Formula  Symmetry  System  Method  Result
Ni3Au4  I4/mmm  no spin  DFT-r2SCAN  density of states N(E) averaged over approximately E_F ± 0.4 eV 1.167 states/eV per atom
TiIrSi  Pnma  at 10 GPa  rSCAN  density of states N(E) averaged over approximately E_F ± 0.4 eV 0.578 states/eV per atom
Sn5Se6  R-3m, #166  -  rev-vdW-DF2  density of states N(E) averaged over approximately E_F ± 0.4 eV 0.459 states/eV per atom
Y6N5F  C2/m, #12  (001) biaxial strain, ε_∥ = +2%, ε_⊥ = 0  DFT-PBEsol  density of states N(E) averaged over approximately E_F ± 0.4 eV 0.213 states/eV per atom; E_strained − E_unstrained 12.25 meV/atom; average of the two in-plane principal stresses (tension taken as positive) 6.734 GPa
Ag2CuSbSe4  Fmm2  -  MS-PBEl  density of states N(E) averaged over approximately E_F ± 0.4 eV 0.364 states/eV per atom
Pt5Ni  P4/mmm, #123  non-spin-polarized  DFT (LDA)  density of states N(E) averaged over approximately E_F ± 0.4 eV 1.595 states/eV per atom
MnRh2Al4  P4/mmm  on the lattice of MnRh2Cd4  vdW-DF2  density of states N(E) averaged over approximately E_F ± 0.4 eV 0.545 states/eV per atom; maximum site-projected spin moment 3.486 μ_B
Ta3ReS6Se2  Imm2  +3% biaxial strain in the (010) plane  r²SCAN+D3(BJ)  density of states N(E) averaged over approximately E_F ± 0.4 eV 0.384 states/eV per atom; E_strained − E_unstrained 27.19 meV/atom; average of the two in-plane principal stresses (tension taken as positive) 7.109 GPa